Relaxed structures from a DFT study of interstitial Zr inside the layer in free-standing monolayer ZrNCl (β)

They can include metastable forms and reference structures, such as a clean host or a free molecule. Learned potentials proposed many of the starting structures, and made any amorphous part.

A slab (Cl54N54Zr55, charge +2, net moment 2 μB), relaxed in r2SCAN+rVV10:
163
Lattice="16.2167 9.3627 0 -16.2167 9.3627 0 0 0 22" pbc="T T F"
Cl 14.412 8.32 7.074
Cl -3.773 2.198 7.63
Cl 0.167 2.199 7.63
Cl -14.229 8.405 7.63
Cl 10.621 8.405 7.629
Cl -3.626 14.356 7.629
Cl 0.018 14.358 7.63
Cl 3.589 2.071 7.925
Cl -1.804 5.132 7.917
Cl -5.403 5.167 7.932
Cl 1.796 5.167 7.932
Cl 5.424 5.202 7.923
Cl 9.066 5.233 7.917
Cl -10.843 8.333 7.932
Cl -7.209 8.32 7.924
Cl -3.598 8.301 7.923
Cl -0.01 8.301 7.923
Cl 3.602 8.32 7.924
Cl 7.236 8.333 7.932
Cl 9.021 11.434 7.926
Cl -8.999 11.458 7.923
Cl -5.381 11.461 7.932
Cl -1.804 11.456 7.926
Cl 1.774 11.461 7.932
Cl 5.391 11.458 7.923
Cl 3.544 14.595 7.917
Cl 7.185 14.565 7.923
Zr -1.802 1.09 8.888
Zr 12.567 7.254 8.887
Zr 0.044 16.617 8.889
Zr 1.65 0.951 9.707
Zr -3.584 4.09 9.691
Zr -0.023 4.091 9.691
Zr 3.583 4.125 9.698
Zr 7.223 4.169 9.695
Zr -9.026 7.28 9.701
Zr -5.4 7.267 9.7
Zr -1.804 7.26 9.695
Zr 1.793 7.267 9.7
Zr 5.419 7.28 9.7
Zr 9.078 7.295 9.691
N 12.857 9.218 9.675
N 15.969 9.219 9.676
Zr 10.961 10.313 9.708
Zr -10.852 10.401 9.698
Zr -7.201 10.414 9.7
Zr -3.585 10.434 9.698
Zr -0.022 10.435 9.698
Zr 3.595 10.414 9.7
Zr 7.245 10.401 9.698
Zr 5.387 13.532 9.695
Zr 9.027 13.487 9.698
Zr -5.359 13.574 9.691
Zr 1.752 13.575 9.691
Zr -1.804 13.696 9.708
N -1.805 15.886 9.676
Zr 3.532 16.658 9.691
N -1.803 2.848 10.072
N 11.045 6.375 10.072
N 1.566 15.738 10.073
N 1.756 3.013 10.16
N 5.404 3.119 10.154
N -7.212 6.22 10.152
N -3.595 6.175 10.155
N -0.012 6.174 10.155
N 3.605 6.22 10.152
N 7.267 6.263 10.155
N -12.728 9.375 10.16
N -9.027 9.373 10.152
N -5.389 9.368 10.152
N -1.804 9.36 10.154
N 1.782 9.368 10.152
N 5.42 9.373 10.152
N 9.122 9.375 10.16
N 10.854 12.375 10.161
N -7.158 12.523 10.155
N 3.551 12.523 10.155
N 7.205 12.482 10.154
N -3.536 12.572 10.16
N -0.071 12.572 10.16
N 5.343 15.626 10.155
Zr 14.413 8.321 10.999
N -3.535 4.068 11.84
N -0.071 4.068 11.84
N 3.551 4.118 11.845
N 7.205 4.158 11.846
N -9.027 7.268 11.848
N -5.389 7.272 11.848
N -1.803 7.281 11.846
N 1.782 7.272 11.848
N 5.42 7.268 11.848
N 9.121 7.265 11.84
N -10.874 10.377 11.845
N -7.212 10.421 11.848
N 3.605 10.421 11.848
N 7.267 10.377 11.845
N -3.595 10.466 11.845
N -0.012 10.466 11.845
N 5.405 13.521 11.846
N 9.059 13.48 11.845
N -5.363 13.627 11.839
N 1.756 13.627 11.84
N 3.489 16.628 11.84
N 1.566 0.903 11.927
N 11.045 10.265 11.928
N -1.803 13.792 11.928
Zr -1.804 2.945 12.292
Zr 1.752 3.066 12.309
Zr 5.387 3.109 12.305
Zr -7.201 6.226 12.3
Zr -3.585 6.206 12.302
Zr -0.022 6.206 12.303
Zr 3.595 6.227 12.3
Zr 7.245 6.239 12.302
Zr 10.961 6.327 12.292
N 12.858 7.423 12.324
Zr -12.685 9.346 12.309
Zr 9.078 9.345 12.309
Zr -9.026 9.36 12.3
Zr -5.4 9.373 12.3
Zr -1.803 9.381 12.305
Zr 1.793 9.374 12.3
Zr 5.419 9.36 12.3
N 14.412 10.116 12.325
Zr 10.858 12.428 12.309
Zr -7.19 12.516 12.302
Zr -3.584 12.55 12.309
Zr -0.023 12.55 12.309
Zr 3.583 12.515 12.302
Zr 7.223 12.471 12.305
Zr 5.365 15.602 12.302
Zr 1.65 15.69 12.292
N -0.248 16.784 12.324
Zr 0.043 0.024 13.111
Zr 12.567 9.386 13.113
Zr -1.803 15.551 13.112
Cl 3.544 2.045 14.083
Cl -5.381 5.179 14.068
Cl -1.803 5.185 14.075
Cl 1.774 5.179 14.068
Cl 5.391 5.183 14.077
Cl 9.021 5.207 14.074
Cl -10.843 8.308 14.068
Cl -7.209 8.32 14.076
Cl -3.597 8.339 14.077
Cl -0.009 8.339 14.078
Cl 3.602 8.32 14.076
Cl 7.236 8.307 14.068
Cl -9.031 11.438 14.077
Cl 5.425 11.438 14.078
Cl 9.066 11.407 14.083
Cl -5.403 11.473 14.068
Cl -1.804 11.508 14.083
Cl 1.796 11.474 14.068
Cl 7.219 14.545 14.078
Cl 3.589 14.57 14.074
Cl -3.625 2.284 14.371
Cl 0.018 2.284 14.369
Cl -14.229 8.236 14.37
Cl 10.621 8.235 14.37
Cl -3.774 14.442 14.369
Cl 0.166 14.443 14.37
Cl 14.414 8.32 14.926

A slab (Cl54N54Zr55), relaxed in r2SCAN+rVV10:
163
Lattice="16.2167 9.3627 0 -16.2167 9.3627 0 0 0 22" pbc="T T F"
Cl -3.623 2.136 7.853
Cl 0.014 2.137 7.852
Cl 3.6 2.078 7.883
Cl -9 5.197 7.878
Cl -5.41 5.222 7.877
Cl 1.805 5.223 7.876
Cl 5.395 5.198 7.878
Cl 8.966 5.177 7.873
Cl -1.804 5.25 7.872
Cl -14.359 8.306 7.852
Cl -10.792 8.314 7.877
Cl -7.208 8.322 7.876
Cl -3.607 8.333 7.878
Cl 0.001 8.333 7.878
Cl 3.603 8.322 7.876
Cl 7.187 8.314 7.877
Cl 10.753 8.307 7.853
Cl 14.411 8.321 7.946
Cl -9.018 11.436 7.878
Cl -5.423 11.43 7.877
Cl -1.803 11.447 7.883
Cl 1.817 11.43 7.877
Cl 5.413 11.436 7.878
Cl 9.012 11.44 7.884
Cl -3.647 14.522 7.853
Cl 0.04 14.522 7.853
Cl 3.645 14.539 7.873
Zr -1.804 1.234 9.565
Zr 12.443 7.185 9.565
Zr 0.166 16.547 9.565
Zr 1.799 1.039 9.704
Zr -7.213 4.166 9.682
Zr -3.628 4.211 9.692
Zr 0.022 4.211 9.691
Zr 3.607 4.166 9.681
Zr 7.196 4.155 9.685
Zr -12.559 7.277 9.692
Zr -8.998 7.281 9.686
Zr -5.413 7.293 9.686
Zr -1.803 7.294 9.685
Zr 1.807 7.293 9.686
Zr 5.392 7.282 9.686
Zr 8.953 7.277 9.692
Zr -10.806 10.404 9.682
Zr -7.215 10.392 9.686
Zr -3.607 10.396 9.681
Zr 0.001 10.396 9.681
Zr 3.609 10.392 9.686
Zr 7.2 10.404 9.682
Zr 10.812 10.401 9.706
Zr -5.439 13.478 9.692
Zr -1.803 13.527 9.705
Zr 1.833 13.479 9.692
Zr 5.415 13.518 9.685
N 0.018 0.01 10.147
N -5.414 3.143 10.14
N 1.808 3.143 10.139
N 5.402 3.12 10.141
N -1.803 3.235 10.135
N -10.785 6.232 10.146
N -7.206 6.247 10.141
N 3.6 6.247 10.141
N 7.179 6.232 10.146
N 10.711 6.184 10.136
N -3.61 6.27 10.146
N 0.005 6.27 10.146
N -12.591 9.357 10.139
N -9.007 9.357 10.141
N -5.413 9.362 10.141
N -1.803 9.364 10.141
N 1.807 9.362 10.141
N 5.401 9.357 10.141
N 8.985 9.357 10.14
N 12.593 9.373 10.148
N -7.23 12.464 10.146
N -3.621 12.466 10.139
N 0.015 12.466 10.139
N 3.624 12.464 10.146
N 7.208 12.482 10.142
N 1.899 15.547 10.135
N -1.803 15.582 10.148
Zr 14.413 8.322 11
N -1.803 1.062 11.853
N 1.9 1.097 11.866
N -7.23 4.18 11.855
N -3.621 4.179 11.862
N 0.015 4.178 11.862
N 3.624 4.18 11.855
N 7.208 4.162 11.86
N -12.591 7.287 11.861
N -9.007 7.287 11.86
N -5.413 7.282 11.86
N -1.803 7.28 11.86
N 1.807 7.282 11.86
N 5.401 7.287 11.86
N 8.985 7.287 11.862
N 12.593 7.271 11.853
N -10.785 10.412 11.855
N -7.206 10.397 11.86
N -3.61 10.374 11.855
N 0.005 10.374 11.855
N 3.6 10.398 11.86
N 7.179 10.412 11.855
N 10.711 10.46 11.866
N -1.803 13.41 11.866
N -5.414 13.501 11.862
N 1.808 13.501 11.861
N 5.403 13.525 11.86
N 0.017 16.634 11.853
Zr -1.803 3.118 12.296
Zr 5.415 3.127 12.316
Zr -5.439 3.166 12.309
Zr 1.833 3.166 12.309
Zr -10.806 6.24 12.319
Zr -3.607 6.248 12.319
Zr 0.001 6.248 12.32
Zr 7.2 6.24 12.32
Zr 10.812 6.243 12.296
Zr -7.215 6.252 12.315
Zr 3.609 6.252 12.315
Zr -12.559 9.367 12.309
Zr -8.998 9.363 12.315
Zr -5.413 9.351 12.315
Zr -1.803 9.351 12.316
Zr 1.807 9.352 12.315
Zr 5.392 9.363 12.315
Zr 8.953 9.367 12.309
Zr -3.628 12.433 12.309
Zr 0.022 12.433 12.309
Zr -7.213 12.478 12.32
Zr 3.607 12.478 12.319
Zr 7.196 12.489 12.316
Zr 1.798 15.606 12.296
Zr 0.167 0.096 12.435
Zr 12.444 9.46 12.436
Zr -1.803 15.41 12.435
Cl -3.647 2.121 14.148
Cl 0.039 2.122 14.148
Cl 3.645 2.105 14.128
Cl -9.018 5.208 14.123
Cl -5.423 5.214 14.124
Cl -1.803 5.197 14.118
Cl 1.817 5.215 14.124
Cl 5.412 5.208 14.123
Cl 9.012 5.204 14.118
Cl -14.359 8.336 14.148
Cl -10.792 8.329 14.124
Cl -7.208 8.322 14.125
Cl -3.607 8.312 14.123
Cl 0.001 8.312 14.123
Cl 3.603 8.322 14.125
Cl 7.187 8.33 14.124
Cl 10.753 8.337 14.148
Cl 14.413 8.323 14.055
Cl -9 11.446 14.124
Cl -5.41 11.422 14.124
Cl -1.803 11.394 14.128
Cl 1.804 11.422 14.124
Cl 5.395 11.446 14.123
Cl 8.965 11.467 14.128
Cl -3.62 14.507 14.148
Cl 0.015 14.507 14.148
Cl 3.599 14.566 14.118

A slab (Cl54N54Zr55), relaxed in r2SCAN+rVV10:
163
Lattice="16.2167 9.3627 0 -16.2167 9.3627 0 0 0 22" pbc="T T F"
Cl -1.792 17.684 7.154
Cl -3.75 2.217 7.641
Cl 0.151 2.214 7.642
Cl -14.226 8.386 7.643
Cl 10.62 8.382 7.641
Cl -3.644 14.368 7.641
Cl 0.042 14.371 7.644
Cl 3.6 2.08 7.907
Cl -5.403 5.189 7.916
Cl -1.8 5.162 7.906
Cl 1.802 5.189 7.915
Cl 5.422 5.206 7.907
Cl 9.046 5.222 7.906
Cl -10.823 8.33 7.915
Cl -7.207 8.323 7.909
Cl -3.597 8.308 7.907
Cl -0.004 8.308 7.908
Cl 3.604 8.324 7.909
Cl 7.22 8.33 7.915
Cl -1.801 11.449 7.907
Cl 9.016 11.441 7.907
Cl -8.998 11.456 7.908
Cl -5.393 11.451 7.915
Cl 1.791 11.452 7.915
Cl 5.397 11.456 7.907
Cl 3.569 14.586 7.905
Cl 7.193 14.568 7.907
Zr -1.799 1.091 8.99
Zr 12.571 7.257 8.989
Zr 0.042 16.623 8.995
Zr 1.654 0.956 9.685
Zr -3.58 4.099 9.699
Zr -0.021 4.099 9.699
Zr 3.581 4.13 9.697
Zr 7.223 4.17 9.699
Zr -9.022 7.282 9.702
Zr -5.397 7.271 9.702
Zr -1.801 7.266 9.699
Zr 1.795 7.272 9.702
Zr 5.42 7.282 9.702
Zr 9.075 7.295 9.7
N 12.806 9.252 9.705
N 16.024 9.254 9.714
Zr 10.962 10.317 9.687
Zr -10.85 10.401 9.697
Zr -7.201 10.416 9.702
Zr -3.586 10.44 9.697
Zr -0.016 10.44 9.697
Zr 3.599 10.416 9.702
Zr 7.249 10.4 9.697
Zr 5.393 13.533 9.698
Zr 9.034 13.492 9.697
Zr -5.361 13.575 9.7
Zr 1.759 13.575 9.699
Zr -1.801 13.697 9.686
N -1.803 15.828 9.712
Zr 3.54 16.659 9.699
N -1.801 2.91 10.092
N 1.766 3.042 10.148
N 5.406 3.122 10.147
N -7.208 6.227 10.147
N 3.606 6.228 10.147
N 10.995 6.349 10.091
N -12.7 9.372 10.148
N -9.021 9.372 10.147
N -5.391 9.37 10.147
N -1.801 9.364 10.147
N 1.789 9.37 10.147
N 5.419 9.373 10.147
N 9.1 9.372 10.148
N 10.85 12.403 10.148
N 7.209 12.484 10.147
N -3.552 12.557 10.148
N -0.051 12.557 10.148
N 1.622 15.71 10.091
N -3.593 6.194 10.152
N -0.008 6.194 10.153
N 7.255 6.259 10.152
N -7.169 12.517 10.152
N 3.567 12.517 10.152
N 5.36 15.622 10.152
Zr 14.411 8.325 10.999
N 3.567 4.13 11.847
N -10.857 10.388 11.847
N 7.256 10.387 11.846
N -3.594 10.452 11.847
N -0.009 10.453 11.847
N 9.048 13.492 11.846
N 1.621 0.937 11.908
N -3.551 4.09 11.852
N -0.051 4.089 11.852
N 7.209 4.163 11.852
N -9.021 7.274 11.852
N -5.391 7.276 11.852
N -1.801 7.282 11.852
N 1.789 7.277 11.852
N 5.419 7.274 11.852
N 9.098 7.274 11.852
N 10.995 10.298 11.909
N -7.208 10.419 11.852
N 3.606 10.419 11.852
N 5.406 13.525 11.852
N -5.368 13.606 11.851
N 1.766 13.606 11.851
N -1.801 13.735 11.908
N 3.517 16.637 11.851
Zr -1.801 2.95 12.314
Zr 1.759 3.072 12.3
Zr 5.392 3.114 12.301
Zr -7.2 6.23 12.297
Zr -3.586 6.206 12.302
Zr -0.016 6.206 12.302
Zr 3.598 6.231 12.297
Zr 7.248 6.246 12.302
Zr 10.961 6.328 12.314
N 12.805 7.396 12.292
Zr -12.677 9.352 12.299
Zr -9.022 9.365 12.297
Zr -5.397 9.375 12.297
Zr -1.801 9.38 12.301
Zr 1.795 9.375 12.297
Zr 5.42 9.365 12.297
Zr 9.075 9.351 12.3
N 14.413 10.181 12.292
Zr 10.856 12.434 12.3
Zr -7.184 12.517 12.302
Zr -3.581 12.547 12.3
Zr -0.021 12.547 12.299
Zr 3.582 12.517 12.301
Zr 7.223 12.476 12.3
Zr 5.367 15.609 12.301
Zr 1.654 15.692 12.311
N -0.192 16.757 12.284
Zr 0.044 0.025 13.004
Zr 12.571 9.388 13.013
Zr -1.801 15.557 13.007
Cl 3.569 2.062 14.093
Cl -5.394 5.196 14.084
Cl -1.801 5.198 14.093
Cl 1.791 5.196 14.084
Cl 5.397 5.191 14.092
Cl 9.015 5.205 14.093
Cl -10.822 8.317 14.084
Cl -7.206 8.323 14.09
Cl -3.598 8.338 14.092
Cl -0.004 8.338 14.092
Cl 3.605 8.324 14.091
Cl 7.22 8.317 14.084
Cl -9.023 11.441 14.092
Cl 5.422 11.441 14.091
Cl 9.045 11.424 14.093
Cl -5.404 11.457 14.084
Cl -1.802 11.485 14.093
Cl 1.802 11.458 14.084
Cl 3.601 14.567 14.092
Cl 7.219 14.553 14.091
Cl -3.646 2.279 14.36
Cl 0.043 2.277 14.356
Cl -14.225 8.261 14.356
Cl 10.619 8.261 14.359
Cl -3.751 14.431 14.357
Cl 0.149 14.432 14.356
Cl -1.798 17.681 14.846

A slab (Cl54N54Zr55, charge +1, net moment 1 μB), relaxed in r2SCAN+rVV10:
163
Lattice="16.2167 9.3627 0 -16.2167 9.3627 0 0 0 22" pbc="T T F"
Cl -1.791 17.68 7.109
Cl -3.763 2.209 7.629
Cl 0.162 2.217 7.624
Cl 10.621 8.397 7.628
Cl -3.641 14.358 7.622
Cl -14.232 8.401 7.653
Cl 0.024 14.369 7.653
Cl 3.593 2.074 7.918
Cl -5.403 5.181 7.922
Cl -1.8 5.152 7.91
Cl 1.8 5.179 7.925
Cl 5.422 5.203 7.915
Cl 9.054 5.227 7.91
Cl -10.833 8.333 7.926
Cl -7.207 8.324 7.917
Cl -3.596 8.309 7.915
Cl -0.006 8.308 7.916
Cl 3.603 8.324 7.917
Cl 7.227 8.332 7.922
Cl 9.018 11.439 7.915
Cl -8.998 11.457 7.916
Cl -5.386 11.458 7.925
Cl -1.8 11.458 7.918
Cl 1.783 11.46 7.926
Cl 5.393 11.46 7.916
Cl 3.553 14.595 7.916
Cl 7.188 14.568 7.916
Zr -1.791 1.098 8.92
Zr -3.648 16.609 8.918
Zr 0.031 16.629 8.97
Zr 1.651 0.955 9.694
Zr -3.581 4.099 9.692
Zr -0.022 4.096 9.696
Zr 3.584 4.128 9.698
Zr 7.224 4.17 9.696
Zr -9.023 7.282 9.702
Zr -5.398 7.272 9.7
Zr -1.801 7.266 9.696
Zr 1.795 7.271 9.702
Zr 5.419 7.282 9.7
Zr 9.075 7.295 9.692
N 12.839 9.232 9.687
N 15.984 9.264 9.691
Zr 10.962 10.317 9.702
Zr -10.85 10.402 9.7
Zr -7.2 10.417 9.701
Zr -3.584 10.439 9.698
Zr -0.017 10.439 9.7
Zr 3.597 10.417 9.702
Zr 7.248 10.402 9.696
Zr 5.389 13.535 9.698
Zr 9.031 13.491 9.696
Zr -5.359 13.578 9.696
Zr 1.754 13.577 9.698
Zr -1.803 13.699 9.696
N -1.833 15.857 9.691
Zr 3.535 16.662 9.699
N -1.805 2.88 10.076
N -7.209 6.225 10.149
N 3.606 6.225 10.149
N 11.02 6.367 10.075
N -5.388 9.371 10.149
N 5.421 9.375 10.149
N 9.113 9.374 10.15
N 10.854 12.391 10.15
N 7.208 12.485 10.15
N 1.592 15.727 10.095
N 1.762 3.026 10.155
N 5.406 3.122 10.151
N -3.593 6.188 10.152
N -0.009 6.184 10.154
N 7.26 6.262 10.151
N -12.712 9.377 10.16
N -9.022 9.374 10.151
N -1.801 9.364 10.151
N 1.787 9.37 10.151
N -7.161 12.522 10.154
N 3.558 12.522 10.156
N -3.541 12.568 10.154
N -0.06 12.564 10.16
N 5.35 15.627 10.156
Zr 14.416 8.323 11
N -3.542 4.082 11.841
N -0.061 4.079 11.846
N 3.56 4.124 11.847
N 7.209 4.162 11.849
N -5.389 7.276 11.85
N -1.801 7.283 11.849
N 5.42 7.273 11.85
N 9.11 7.27 11.84
N -10.862 10.385 11.849
N 7.265 10.382 11.844
N -3.592 10.462 11.846
N -0.008 10.458 11.849
N 9.057 13.487 11.844
N -5.364 13.62 11.846
N -9.022 7.272 11.851
N 1.786 7.275 11.851
N -14.622 10.28 11.926
N 11.023 10.282 11.905
N -7.208 10.422 11.851
N 3.607 10.421 11.851
N 5.407 13.524 11.85
N 1.761 13.618 11.85
N -1.797 13.766 11.925
N 3.502 16.635 11.85
Zr -1.799 2.947 12.304
Zr 1.757 3.069 12.304
Zr 5.392 3.113 12.304
Zr -7.199 6.229 12.298
Zr -3.585 6.207 12.301
Zr -0.018 6.207 12.303
Zr 3.598 6.23 12.299
Zr 7.248 6.245 12.301
Zr 10.964 6.328 12.306
Zr 9.08 9.347 12.302
Zr -12.677 9.351 12.308
Zr -9.021 9.364 12.3
Zr -5.397 9.376 12.299
Zr -1.801 9.381 12.304
Zr 1.796 9.374 12.3
Zr 5.422 9.364 12.298
N 14.448 10.152 12.309
Zr 10.861 12.432 12.302
Zr -7.185 12.519 12.302
Zr -0.021 12.547 12.308
Zr 3.584 12.518 12.304
Zr 7.226 12.474 12.302
Zr -3.58 12.551 12.305
Zr 5.367 15.607 12.305
Zr 1.653 15.692 12.298
N -3.369 16.745 12.31
N -0.224 16.777 12.312
Zr 12.583 9.38 13.03
Zr 0.046 0.038 13.083
Zr -1.811 15.549 13.08
Cl 3.561 2.057 14.09
Cl -5.385 5.187 14.074
Cl -1.802 5.189 14.082
Cl 1.785 5.188 14.075
Cl 5.397 5.189 14.084
Cl 9.022 5.21 14.082
Cl -10.829 8.314 14.078
Cl -7.205 8.323 14.083
Cl -3.596 8.339 14.084
Cl -0.006 8.337 14.086
Cl 3.606 8.322 14.083
Cl 7.232 8.314 14.074
Cl -9.024 11.443 14.086
Cl 5.427 11.441 14.084
Cl 9.062 11.414 14.085
Cl -5.402 11.467 14.075
Cl -1.802 11.495 14.09
Cl 1.801 11.465 14.078
Cl 7.222 14.549 14.084
Cl 3.597 14.57 14.085
Cl -3.627 2.277 14.347
Cl 10.63 8.246 14.348
Cl 0.039 2.289 14.378
Cl -14.223 8.249 14.372
Cl -3.763 14.428 14.377
Cl 0.161 14.438 14.37
Cl 14.407 8.329 14.891

A slab (Cl54N54Zr55, charge +1, net moment 1 μB), relaxed in r2SCAN+rVV10:
163
Lattice="16.2167 9.3627 0 -16.2167 9.3627 0 0 0 22" pbc="T T F"
Cl -3.619 2.136 7.846
Cl 10.755 8.307 7.845
Cl -3.631 14.528 7.85
Cl 0.018 2.121 7.85
Cl 3.595 2.075 7.888
Cl -9.004 5.201 7.883
Cl -5.41 5.222 7.879
Cl -1.799 5.238 7.879
Cl 1.802 5.213 7.883
Cl 5.397 5.197 7.883
Cl -14.364 8.313 7.857
Cl -10.799 8.318 7.885
Cl -7.208 8.326 7.881
Cl -3.604 8.332 7.883
Cl 0.001 8.329 7.885
Cl 3.601 8.321 7.881
Cl 7.188 8.316 7.879
Cl -9.015 11.439 7.885
Cl -5.415 11.437 7.883
Cl 1.812 11.434 7.885
Cl 5.409 11.439 7.883
Cl 9.015 11.44 7.886
Cl -1.802 11.454 7.888
Cl -7.238 14.544 7.879
Cl 0.034 14.525 7.856
Cl 3.636 14.546 7.882
Cl -1.797 17.682 7.932
Zr -1.801 1.259 9.539
Zr 12.423 7.172 9.539
Zr 0.167 16.548 9.555
Zr 1.802 1.039 9.698
Zr -7.216 4.168 9.677
Zr -3.634 4.216 9.683
Zr 0.027 4.213 9.688
Zr 3.61 4.166 9.679
Zr 7.197 4.155 9.683
Zr -12.558 7.277 9.692
Zr -8.998 7.283 9.685
Zr -5.413 7.295 9.682
Zr -1.802 7.294 9.683
Zr 1.808 7.293 9.684
Zr 5.391 7.283 9.682
Zr 8.947 7.281 9.683
Zr -10.804 10.405 9.681
Zr -7.214 10.392 9.684
Zr -3.604 10.395 9.679
Zr 0.002 10.396 9.681
Zr 3.609 10.393 9.684
Zr 7.197 10.407 9.677
Zr 10.808 10.405 9.7
Zr -5.437 13.475 9.688
Zr -1.8 13.524 9.698
Zr 1.834 13.479 9.692
Zr 5.414 13.519 9.684
N -5.412 3.139 10.137
N 1.805 3.132 10.142
N 5.403 3.12 10.144
N -1.808 3.217 10.128
N -10.788 6.235 10.15
N -7.205 6.247 10.141
N 3.6 6.244 10.142
N 7.182 6.234 10.145
N 10.725 6.198 10.127
N -3.61 6.268 10.145
N 0.005 6.263 10.149
N -12.599 9.361 10.146
N -9.007 9.36 10.144
N -5.41 9.365 10.142
N -1.802 9.365 10.144
N 1.806 9.362 10.144
N 5.402 9.358 10.141
N 8.99 9.359 10.137
N 12.604 9.367 10.132
N -7.223 12.468 10.148
N -3.611 12.475 10.142
N 0.009 12.472 10.146
N 3.622 12.467 10.15
N 7.208 12.483 10.142
N 1.888 15.555 10.142
N 0.004 0.008 10.155
N -1.807 15.596 10.154
Zr 14.414 8.322 11
N -1.797 1.048 11.845
N -3.609 16.637 11.845
N -7.226 4.178 11.85
N -3.613 4.173 11.854
N 0.007 4.17 11.858
N 3.619 4.177 11.852
N 7.209 4.162 11.856
N -12.595 7.286 11.863
N -9.006 7.287 11.859
N -5.41 7.283 11.856
N -1.802 7.28 11.856
N 1.806 7.281 11.859
N 5.402 7.286 11.857
N 8.995 7.284 11.854
N -14.329 10.447 11.873
N -10.786 10.411 11.855
N -7.204 10.401 11.858
N -3.609 10.382 11.852
N 0.006 10.377 11.855
N 3.601 10.398 11.859
N 7.184 10.411 11.85
N 10.724 10.453 11.857
N -1.797 13.428 11.872
N -5.409 13.513 11.858
N 1.807 13.506 11.863
N 5.404 13.525 11.858
N 0.008 16.64 11.867
Zr -1.804 3.121 12.302
Zr 5.415 3.127 12.318
Zr -5.438 3.167 12.308
Zr 1.833 3.17 12.312
Zr -10.802 6.238 12.323
Zr -3.606 6.249 12.319
Zr 7.2 6.24 12.319
Zr 10.81 6.243 12.302
Zr -7.213 6.253 12.315
Zr 0 6.25 12.322
Zr 3.61 6.253 12.316
Zr -12.551 9.364 12.317
Zr -8.995 9.363 12.318
Zr -5.412 9.352 12.316
Zr -1.802 9.351 12.318
Zr 1.809 9.35 12.318
Zr 5.393 9.362 12.315
Zr 8.953 9.368 12.308
Zr -3.631 12.432 12.312
Zr 0.03 12.429 12.317
Zr -7.215 12.479 12.321
Zr 3.612 12.477 12.323
Zr 7.198 12.489 12.316
Zr 1.804 15.603 12.3
Zr 12.445 9.459 12.446
Zr 0.189 0.11 12.461
Zr -1.803 15.386 12.461
Cl -3.639 2.12 14.143
Cl 3.634 2.101 14.121
Cl -9.013 5.206 14.117
Cl -5.416 5.211 14.115
Cl -1.803 5.191 14.112
Cl 1.811 5.208 14.117
Cl 5.411 5.206 14.115
Cl 9.018 5.207 14.112
Cl -10.792 8.33 14.121
Cl -7.205 8.324 14.119
Cl -3.605 8.316 14.115
Cl 0 8.313 14.117
Cl 3.604 8.32 14.119
Cl 7.194 8.327 14.114
Cl 10.759 8.332 14.143
Cl 14.41 8.325 14.068
Cl -9.001 11.449 14.117
Cl -5.407 11.432 14.117
Cl -1.805 11.407 14.121
Cl 1.805 11.423 14.121
Cl 5.4 11.445 14.117
Cl 8.977 11.462 14.117
Cl 3.598 14.568 14.114
Cl 0.025 2.116 14.15
Cl -14.36 8.338 14.155
Cl -3.622 14.524 14.15
Cl 0.014 14.508 14.155
